DFT results

PBE+D3(BJ) gives the (100) surface plane of MgSiO<sub>3</sub> (C2/m) (15.6 Å film) (remark: doubtful: it includes the strain energy of another functional's geometry) a surface energy per unit area of 1.4 J m-2.
r2SCAN predicts that the (100) surface of SrCu2Sb2 (P4/nmm) (9.2 Å film) has a workfunction of 4.1 eV.
LDA gives a neutral Ru vacancy (next to 8 Ru) in Ru3Al (Fm-3m) (32-atom cell, Al-rich) a ΔE<sub>f</sub> of 1.1 eV.
PET-OMAD-S (machine-learned potential) gives TiNbSi2 (Cmmm) a bulk modulus of 147 GPa.